Calculated properties

With r2SCAN, from the optical spectrum, we obtain for Rb4HCl2 (R-3m, rhombohedral) an intraband plasma energy ħω_p of 1.73 eV.
With r2SCAN+rVV10, from the optical spectrum, we obtain for Ti2PbC (P63/mmc) an intraband plasma energy ħω_p of 4.50 eV.
With r2SCAN+rVV10, from the optical spectrum, we obtain for ZnBaSbP (P4/nmm, tetragonal) an intraband plasma energy ħω_p of 4.53 eV.
With PBE, from the optical spectrum, we obtain for TaHf2N4 (Cmmm, orthorhombic) (wavelength: 633, thickness: 10) an intraband plasma energy ħω_p of 4.57 eV.